DFT results

RPBE//r2SCAN+rVV10 gives the etch step (*Si)2(*SiH)Si(OH) + H2O(g) + NH3(g) → (*Si)(*SiH)Si(OH)2 + *SiH + NH3(g) (H2O breaking the Si-Si back bond, with NH3 as the proton's relay) on dimerized Si(100)-(2×1) with one terminal Si-H bond per dimer atom (1.18 nm² cell) (remark: r2SCAN+rVV10 missed its lab check on barriers; a higher saddle may lie on the way; the saddle covers only a later part of the step; the saddle covers only part of the step) a reverse barrier (from the adsorbed products) of 1.35 eV.
r²SCAN predicts that a Zn atom (bonded to 4 O at 1.86 to 2.00 Å) in InGaZnO4 with an amorphous structure (defect-free, quenched sample 2) (remark: such values missed their lab check; a learned potential made the glass) has a quadrupole coupling C_Q of ⁶⁷Zn of -22.3 MHz and a field-gradient asymmetry η of 0.35.
rev-vdW-DF2 gives Ru(dmbd) adsorbed on Ru(10-11) (dmbd: 2,3-dimethylbutadiene) (remark: this method missed its lab check) a formation energy (against Ru(s), CH4(g) and H2(g)) of 4.10 eV.
PBE0-D3(BJ)//ωB97X-D3(BJ) predicts that dissociative electron attachment to gas-phase SnCl2Br2 yielding SnClBr2⁻ + Cl (remark: not checked against measurements) has a thermochemical threshold energy at 0 K of -0.51 eV.
r2SCAN ΔSCF on r2SCAN+rVV10 geometries gives a B atom (bonded to 3 Cl, and to O of the surface) of intact adsorbed BCl3 on amorphous Al2O3 with 7.2 OH groups/nm² (coverage 0.90 per nm²) (remark: not checked against measurements; one small patch, and a learned potential made the glass; the surface is metastable, as it has a lower form; a bond of the surface opens) a core-level B 1s binding-energy shift (relative to B bonded to 3 Cl in gaseous BCl3) of -1.89 eV, an initial-state part of the B 1s shift (relative to B bonded to 3 Cl in gaseous BCl3) of -0.88 eV and a final-state (screening) part of the B 1s shift (relative to B bonded to 3 Cl in gaseous BCl3) of -1.01 eV.
r²SCAN predicts that the point defect Pt_Si in 4H-carborundum (on the hexagonal site of Si, net spin 2 μB at charge 0 and 3 μB at charge -1) (remark: the spin is unsure) has a mass-weighted displacement ΔQ between the charge states (0/-1) of 0.66 amu^½ Å and a largest displacement of an atom between the charge states (0/-1) of 0.06 Å.
LAK on r2SCAN geometries gives an O atom (bonded to 1 Ga and 2 Zn; 2.59 Å from the defect) at an O vacancy (charge 0; the missing O was bonded to 1 In, 1 Ga and 2 Zn; nearest metals In at 1.5 Å, Ga at 1.8 Å, Zn at 1.8 Å, Zn at 2.8 Å and Ga at 3.7 Å) in amorphous indium gallium zinc oxide with an atomic ratio of In:Ga:Zn = 2:1:1 (remark: such values missed their lab check; a learned potential made the glass) a quadrupole coupling C_Q of ¹⁷O of 4.35 MHz.
GGA-PBEsol gives the (7 7 -1) surface of Cu (space group Fm-3m) (unreconstructed, vicinal to (110)) (remark: not checked against measurements) a surface energy of 1.88 J/m2.
r2SCAN+rVV10 gives the etch step (*Ge)2(*SiH)Ge(OH) + H2O(g) → (*Ge)(*SiH)Ge(OH)2 + *GeH (H2O breaking the Ge-Ge back bond) on H/Si0.5Ge0.5(100)-(2×1) at a coverage of one H on each dimer atom (1.22 nm² cell) (remark: its k-points omit Γ, so the gap may be too wide; one random arrangement of the alloy) a highest occupied level of the slab (before the step, relative to vacuum) of -5.19 eV and a lowest unoccupied level of the slab (before the step, relative to vacuum) of -3.55 eV.
HSE predicts that LaPt2B (space group P6222) (r2SCAN structure) has a mean Fermi velocity of 5.01 ×10⁵ m/s.
HSE06 on r2SCAN+rVV10 geometries gives a 180° wall with an (100) wall plane in the polar o-phase (Pca2_1) of HfO2 (with the tetragonal pattern kept and the polar layers in register) (remark: not checked against measurements) a wall energy of 218 mJ/m² and a barrier for the whole wall to move one step (with oxygen crossing the cation plane) of 966.2 mJ/m².
r²SCAN gives Ca on Ga's site next to interstitial H in β-Ga2O3 (space group C2/m) (charge 0, at a 6-fold site of Ga, C1 symmetry, local vibrational mode: the 2nd highest of 3, a bend or wag of H across its bond to O) a share of the mode's kinetic energy (on the defect's H) of 0.96 and a share of the mode's kinetic energy (on an O 1.00 Å from the defect's H) of 0.03.
PBEsol + Boltzmann transport with a constant relaxation time predicts that rock-salt LuTe (space group Fm-3m) (r2SCAN structure) (remark: the same calculation in r2SCAN missed its lab check on Hall coefficients for a constant mean free path; without dispersion, so weakly bound layers or chains may lie too far apart; the lattice has imaginary phonons at 295 K in one or more functionals) has an ordinary weak-field Hall coefficient at 295 K (negative if electron-like) of -2.27 ×10⁻¹⁰ m³/C.
PBE0-D3(BJ) gives gaseous B2H6 a shortest B-H distance (centre to ligand) of 1.190 Å, a longest B-H distance (centre to ligand) of 1.314 Å, an intrinsic atomic orbital charge on the central B of -0.27 e, a Bader charge on the central B of 1.82 e and a distance between the two central atoms of 1.746 Å.
ωB97M-V//ωB97X-D3(BJ) gives the reactant complex of the gas-phase abstraction Ni(dmap)2 + H → Ni(CH3N(CH3)CH2C(CH3)O)(dmap) + H2 (doublet; dmap: 1-dimethylamino-2-propoxide) (remark: not checked against measurements) an enthalpy at 298 K relative to the separated reactants of -84.0 kJ/mol.
ωB97M-V//ωB97X-D3(BJ) predicts that dissociative electron attachment to gas-phase CoCl2(NH2) yielding CoCl(NH2)⁻ + Cl (remark: not checked against measurements) has a thermochemical threshold energy at 0 K of 0.39 eV.
RPBE ΔSCF on r2SCAN+rVV10 geometries predicts that a Sn atom (bonded to 4 Mo of the surface) of reacted SnCl4 (split into Sn (on Mo) and 4 × Cl (on Mo)) on clean Mo(110) (coverage 0.89 per nm²) (remark: not checked against measurements; other products may be lower) has a core-level Sn 3d5/2 binding-energy shift (relative to Sn bonded to 4 Cl in gaseous SnCl4, after adding the adsorbate-free surface's work function) of -6.06 eV.
r2SCAN+rVV10 gives the reaction Si-C + H2 → Si-H + H-C of one molecule with one Si-C bond in Si36N22C28H54 model of a-SiCN:H at 39 at% H (at one 1.85 Å bond picked as typical, with the attacked Si bonded to 1 H, 1 N and 2 C, and the leaving C to 1 H and 3 Si at angles of 106°, 110° and 116° to the bond) (remark: this method missed its lab check on reaction energies; the glass is a bond-switching model) a free energy of reaction (each gas at 1 bar, 25 °C) of 2.12 eV, a free energy of reaction (each gas at 1 bar, 400 °C) of 2.61 eV and a free energy of reaction (each gas at 1 bar, 900 °C) of 3.27 eV.
r²SCAN predicts that a self-supporting film (orientation (101), thickness 2.97 nm) of tetragonal tungsten silicide (space group No. 139) (30 atomic layers, both faces Si-terminated and cut 0.99 Å above the next W layer, 300 K, current along [010], by projection on atomic spheres) has a share of the ballistic conductance (layer 1 from the top, Si) of 2.7 %, a share of the ballistic conductance (layer 2 from the top, W) of 19.1 %, a share of the ballistic conductance (layer 3 from the top, Si) of 0.8 %, a share of the ballistic conductance (layer 4 from the top, Si) of 1.1 %, a share of the ballistic conductance (layer 5 from the top, W) of 10.8 % and a share of the ballistic conductance (layer 6 from the top, Si) of 0.7 %.
r2SCAN+rVV10 gives the etch step (*O)2SiF2 + HF(g) → (*O)SiF3 + *OH (HF breaking the Si-O back bond, with a neighbouring group of the surface as the proton's relay; once the site has reacted with 1 HF) on α-cristobalite SiO2(101) with 4.9 ≡Si-OH per nm² (one OH per surface Si bearing it) (1.63 nm² cell) a Bader charge of the reacting Si atom at the transition state of 3.39 e and a Bader charge of the reacting F atom at the transition state of -0.85 e.
ωB97M-V//PBE0-D3(BJ) predicts that the gas-phase reaction InMe2(nBu) → InHMe2 + C4H8 (C4H8: 1-butene) (remark: not checked against measurements) has an activation enthalpy at 298 K (one step) of 141.7 kJ/mol, a Gibbs energy of activation at 298 K and 1 bar (one step) of 148 kJ/mol, a Gibbs energy of activation at 500 K and 1 bar (one step) of 151 kJ/mol and a Gibbs energy of activation at 700 K and 1 bar (one step) of 154 kJ/mol.
r2SCAN+rVV10 gives ZnO (wurtzite), Li content 25% and Al content 25% of cation sites (stress-free, one quasi-random Zn24Li12Al12O48 cell) (remark: not checked against measurements) a longitudinal sound speed along c at open circuit of 6.82 km/s.
HSE predicts that the oxygen vacancy after NH addition in the near-interface region of an all-amorphous SiO2-on-InGaZnO4 stack (model #2) (2.3 Å into the amorphous InGaZnO4 from interface 1) (remark: one site in one model; shallow levels aren't counted; the passivant doesn't stay bonded at the defect; includes a wider rearrangement of the stack) has a stable charge with the Fermi level at the VBM of amorphous InGaZnO4 of 4 e and a stable charge with the Fermi level at the CBM of amorphous InGaZnO4 of 0.00 e.
GGA-PBEsol gives wurtzite AlN with Lu on 33.3% of the cation sites ((0001) film at +2% biaxial strain, one quasi-random Al32Lu16N48 cell, single domain) (remark: the same calculation in r2SCAN+rVV10 missed its lab check) a piezoelectric constant d33,f of a clamped film (along its normal) of 16.20 pm/V.